formula	space group	method	minimum direct G0W0 band gap (HSE06 starting point) [eV]	difference between the lowest direct and fundamental band gaps (E_dir − Eg) from G₀W₀ on top of HSE06 [eV]
Ca2CdO3	I4/mmm	G0W0@HSE06	4.58	0.80
Ca2ZnO3	Cmc2_1	G0W0@HSE06	5.29	0.19